{"compound": "Al1 Mo1 V3", "space_group": "P-1", "method": "r2SCAN", "V 3d projected DOS at the Fermi level (states/eV per V atom)": 0.94, "Mo 4d projected DOS at the Fermi level (states/eV per Mo atom)": 0.40, "Al 3p projected DOS at the Fermi level (states/eV per Al atom)": 0.23}
{"compound": "Ba2Sr4As3F2", "space_group": "I4/mmm", "method": "r2SCAN+rVV10", "Ba 5d projected DOS at the Fermi level (states/eV per Ba atom)": 0.50, "Sr 4d projected DOS at the Fermi level (states/eV per Sr atom)": 0.32, "As 4s projected DOS at the Fermi level (states/eV per As atom)": 0.005, "As 4p projected DOS at the Fermi level (states/eV per As atom)": 0.049, "F 2p projected DOS at the Fermi level (states/eV per F atom)": 0.020}
{"compound": "Cs5Mn2S6", "space_group": "C2/c", "method": "r2SCAN+rVV10", "Mn 3d projected DOS at the Fermi level (states/eV per Mn atom)": 1.42, "S 3p projected DOS at the Fermi level (states/eV per S atom)": 0.82}
{"compound": "CaBe2Ge2-type GdIr2Si2", "method": "r2SCAN", "Gd 5d projected DOS at the Fermi level (states/eV per Gd atom)": 0.55, "Gd 4f projected DOS at the Fermi level (states/eV per Gd atom)": 0.038, "Ir 5d projected DOS at the Fermi level (states/eV per Ir atom)": 0.34, "Si 3p projected DOS at the Fermi level (states/eV per Si atom)": 0.28}